Calculated properties

Crystal, Symmetry, System, Theory, Remark, Result
pre-reaction complex of the gas-phase oxidative addition Ru(CO)4 + H2S → RuH(SH)(CO)4, -, multiplicity: singlet, PBE0-D3(BJ)//ωB97X-D3(BJ), not checked against measurements, ΔH(298 K) relative to separated reactants -72.4 kJ/mol
"Ge(100)-(2×1):H,OH with one of each on every dimer and all OH along the same edge of the row", -, "N atom (in C6H18N3Sn; bonded to 2 C and Sn; one of 3 alike) of the adsorbed product of the step O-H* + Sn(NMe2)4 → O-Sn(NMe2)3* + HNMe2, θ = 0.78 nm⁻²", r2SCAN ΔSCF on r2SCAN+rVV10 geometries, "its lab check passed, but had no case like this; the product may have lower forms", "N 1s core-level binding energy (CLBE, from the surface's pre-adsorption vacuum level, aligned to one measured peak) 403.06 eV"
zero-bias junction of FE Hf0.5Zr0.5O2(001) (Pca2_1) with O-terminated RuO2(100) on both sides, -, "8 cation planes thick, ordered alloy, rutile RuO2 strained to fit the film, abrupt single-domain model, polarization counted from cubic fluorite, with 1/2 O removed and 1/2 F added for each outermost cation at its top interface, polarized toward the top interface", PBEsol with a finer k-mesh on r2SCAN+rVV10 geometries, not checked against measurements; an electrode reconstructed; an energy is sensitive to spin; the reference film became distorted at an interface; includes any change in the interface's reconstruction, "energy change from the stoichiometric interface (relative to O2 and F2 at 0 K, uncorrected) -1.08 eV per O replaced"
"reactant-side complex (gas-phase ligand exchange, Ta(CH3)2F3 + Al(CH3)3 → Ta(CH3)3F2 + Al(CH3)2F)", -, multiplicity: singlet, ωB97X-D3(BJ), -, Al-F bond distance (bond that forms during the reaction) 2.01 angstrom; Al-F MBO (bond formed on reaction) 0.28
ZnTe (space group F-43m) doped with 5.6×10²⁰ cm⁻³ As occupying 3.12% of the Te sublattice, -, "regular array of uncharged dopant atoms, r2SCAN+rVV10-optimized cell of the undoped host, spin-orbit effects omitted", r²SCAN, not checked against measurements, "distance of EF below the VB edge (undoped host, equal number of holes, jellium countercharge) 0.160 eV"
copper diffusion along the CSL heterointerface of Ru(0001) and N-terminated TiN(111), -, "16:13 surface unit cells, twist angle 13.9°, in-plane strain in TiN of 0.3% and 0.3%", PBEsol, the same calculation in r2SCAN missed its lab check; an idealized interface; not relaxed in its magnetic state, "Q = E_f + Em along [2-1-10] (E_f = 0 if no defect must form) 3.47 eV; Q = E_f + Em along [01-10] (E_f = 0 if no defect must form) 3.47 eV; activation energy difference relative to bulk diffusion, along the easiest direction -1.55 eV; minimum Qgb plus segregation energy, relative to lattice diffusion -2.28 eV"
Ti(CH2) on Si/Ti-terminated Ti5Si3(0001), -, -, rev-vdW-DF2, the program warned about an electronic state, longest C-H bond length in the adsorbate 1.17 angstrom
amorphous Ga-Zn oxide (Ga:Zn = 1:1), -, "Zn atom (bonded to 4 O; 3.52 Å from the defect) at interstitial H (charge -1; as H on metal; nearest metals Zn at 1.6 Å, Ga at 1.8 Å, Zn at 2.4 Å, Ga at 3.0 Å and Zn at 3.1 Å)", LAK on r2SCAN geometries, such values missed their lab check; a learned potential made the glass; usually not the lowest form at this charge, electric quadrupole interaction constant C_Q(⁶⁷Zn) 22.3 MHz
ruthenium replacing molybdenum at a (112)[1-10] symmetrical tilt boundary in C11b MoSi2, -, 2.44 solute atoms/nm², r²SCAN, -, minimum Ru-Si distance 2.44 angstrom; minimum Ru-Mo distance 3.04 angstrom; ruthenium solute charge by Bader partitioning -0.78 e; expansion normal to the boundary relative to the clean boundary 0.01 angstrom
Ta_S defect in a free-standing 2H-MoS2 monolayer, -, -, r2SCAN+rVV10, such values missed their lab check, donor level (+/0) above Ev 1.02 eV; donor level (+/0) below Ec 0.75 eV; vacuum-aligned ε(+1/0) -5.14 eV; acceptor level (0/-) above Ev 1.94 eV; acceptor level (0/-) below Ec -0.17 eV; vacuum-aligned ε(0/-1) -4.22 eV
amorphous InGaZnO4 of low density (5.53 g/cm³), -, "O atom (neighbours Ga at 1.88 Å (which has 4 O), Ga at 1.91 Å (4 O), Zn at 2.06 Å (4 O), Zn at 2.40 Å (4 O); 2.29 Å from the defect) at an O vacancy (charge 0; the missing O was bonded to 1 In, 1 Ga and 1 Zn; nearest metals Zn at 2.2 Å, In at 2.2 Å, Ga at 2.6 Å, Zn at 3.2 Å and Zn at 3.3 Å)", r2SCAN with a full core hole, such values missed their lab check; a learned potential made the glass; it may ionize in a larger cell, shift in the O K-edge absorption threshold with respect to the same atom without the defect -0.06 eV; O K-edge absorption centroid shift relative to the same atom without the defect -0.25 eV
Mo(110) slab with a p(2×1) array of O adatoms in threefold-coordinated hollows (½ monolayer), -, "C atom (in C9H17N2Zr; bonded to 3 H and N; one of 4 alike) of reacted ZrCp(NMe2)3 (split into C9H17N2Zr (on Mo and O) and C2H6N (on Mo)), θ = 0.89 nm⁻²", RPBE ΔSCF on r2SCAN+rVV10 geometries, not checked against measurements; other products may be lower, "C 1s binding energy plus the adsorbate-free surface's work function, minus the 1s binding energy of C bonded to 3 H and N in gas-phase ZrCp(NMe2)3 -0.63 eV"
Si on the Ru site at the coincidence interface between RuAl(110) and Ta-terminated TaN(0001) in the WC structure, -, "areal solute density 1/1.51 nm⁻², commensurate 6:10 surface cells, θ = 24.7°, ε(TaN) = 1.6%, -0.5%", RPBE, "the same calculation in r2SCAN missed its lab check; an idealized interface, with no sites tried inside the TaN; a lower, rearranged form isn't counted; the conductor would break within itself first", "Δ(2γ_int) per solute atom in the Rice-Wang model, solute on the TaN fracture surface (negative = embrittling) -0.61 eV"
"clean Ge(001)-(2×1) surface, εxx = εyy = −3.0%", -, "neutral B atom on Ge's site, surface cell area 1.20 nm²", RPBE//r2SCAN+rVV10, r2SCAN+rVV10 missed its lab check; includes a rearrangement of the surface, "E_seg, 9th → 2nd layer (negative if favorable) 0.03 eV"
dissociation of adsorbed CH3CHCH2 into adsorbed CH3CHCH and H on Rh(100), -, -, r2SCAN+rVV10//rev-vdW-DF2, the same calculation in rev-vdW-DF2 missed its lab check, Ea from the adsorbed reactant 0.29 eV; transition-state energy referenced to the vapor-phase reactant -1.42 eV
bond-switch-generated a-SiO2 of normal density, -, "one NO molecule, at one cell's bottleneck, in a ring of 7 Si and 7 O atoms, centred 2.3 Å from the nearest atom of the undisturbed glass, closest contact N to O 2.52 Å", r2SCAN+rVV10, not checked against measurements; the glass is a bond-switching model; the search can miss sites where the gas takes an electron or reacts, energy barrier for permeation from the gas phase to the highest saddle point on the most favourable path through the glass 0.68 eV; migration barrier from the lowest-energy site to the highest saddle point on the most favorable path through the glass 1.01 eV; ZPE correction to the activation energy of permeation 0.06 eV
amorphous Ga-Zn oxide (Ga:Zn = 2:1), -, "O atom (neighbours Ga at 1.83 Å (which has 4 O), Ga at 1.86 Å (4 O), Ga at 1.89 Å (4 O)), defect-free, quenched sample 2, 1 eV broadening, energy scale calibrated to ZnO's measured peak", r2SCAN with half a core hole, not checked against measurements; a learned potential made the glass, O K-edge peak absorption cross section (single peak) 1.53 Mb
initially clean Ru(10-10) after adsorption of 17.4 F atoms per nm², -, surface unit cell of 0.92 nm², r2SCAN+rVV10, "a rebuilt layer, which a real surface needn't reach; its electronic state is in doubt; r2SCAN+rVV10's magnetism here may be an artefact", "average Bader atomic charge before the modification, for lifted surface Ru bonded to 6 of the added F -0.04 e; ⟨q_Bader⟩ after modification, lifted surface Ru bonded to 6 added F 2.40 e"
Si2N2O, -, "nitrogen recoil atom, sinoite phase, lattice parameters c < b < a, knock-on atom bound to 3 Si, supercell of 200 atoms at 0 K, launched with 20.6 eV in the [0.24 -0.08 -1] direction, 35° from head-on toward a bonded neighbour, Si atom 1.4 Å ahead and 1.0 Å off the launch line, single run", r2SCAN molecular dynamics, -, minimum O–Si distance reached in the cell 1.48 angstrom; Si–Si distance of closest approach in the simulation cell 2.39 angstrom
zinc-blende GaP, F-43m, "Si on Ga's site next to Si on Ga's site, charge 0, Cs symmetry, local vibrational mode: the 3rd highest of 6", HSE06 at r2SCAN's lattice, the structure may be metastable in r2SCAN, "harmonic vibrational frequency (64-site supercell, single k-point) 484 cm-1"
"(0001) surface of GaN, three quarters of its topmost gallium atoms capped by NH2 and the remainder by NH3, following adsorption of 3.8 HF per square nanometer", -, surface unit cell of 1.05 nm², r2SCAN+rVV10, the polar slab has an unscreened field, "valence band edge of the top half of the slab, referenced to the vacuum level -5.47 eV; local LUMO energy in the slab's upper half (vacuum level as zero) -2.00 eV"
bare GaAs(110), -, "S atom (in SH; bonded to H, and to Ga of the surface) of the adsorbed product of the step H2S → SH* + H* (H2S dissociates at a bond to H), coverage 0.74 per nm²", HSE06 ΔSCF on r2SCAN+rVV10 geometries, "its lab check passed, but had no case like this; the product may have lower forms", "S 2p3/2 core-level binding energy (CLBE, from the surface's pre-adsorption vacuum level, aligned to one measured peak) 166.29 eV"
amorphous indium-gallium oxide (1:2 In:Ga), -, "O atom (bonded to 1 In and 2 Ga; 3.63 Å from the defect) at an O vacancy holding two H (charge +2; as one H on metal and a hydroxyl; the missing O was bonded to 3 Ga; nearest metals Ga at 1.8 Å, Ga at 2.3 Å, Ga at 2.7 Å, Ga at 3.0 Å and Ga at 3.0 Å)", LAK on r2SCAN geometries, such values missed their lab check; a learned potential made the glass, ¹⁷O quadrupolar coupling constant C_Q 5.69 MHz
product complex of the vapor-phase ligand redistribution SiH2I2 + In(CH3)3 → SiHI2CH3 + InH(CH3)2, -, multiplicity: singlet, PBE0-D3(BJ)//ωB97X-D3(BJ), not checked against measurements, ΔH(298 K) relative to separated reactants -66.0 kJ/mol